Simulation summary

When SnPt2S6 [P-3m1] is calculated with PET-OMat-S+D3(BJ) (machine-learned potential) (remark: without LO-TO splitting), the highest phonon wavenumber at q = 0 (without LO–TO splitting) is 354 cm⁻¹. When a sheet of GeSe (both in-plane lattice constants changed by +3%) is calculated with PBEsol, the average nearest-neighbor distance is 2.497 Å, the separation of the outermost nuclei along the surface normal is 2.582 Å, the shortest center-to-vertex distance in the Se coordination polyhedron is 2.497 Å and the first-shell Se bond distance (max.) is 2.684 Å. When Si2CO6 [C2] is calculated with LDA, the effective mass of electrons is 2.29 mₑ. When La2O3 [P6/mmm] (initial structure: P321) is calculated with AM05 (remark: doubtful: it includes the strain energy of another functional's geometry), the energy difference ΔE with respect to the P-3m1 phase is 220.3 meV/atom.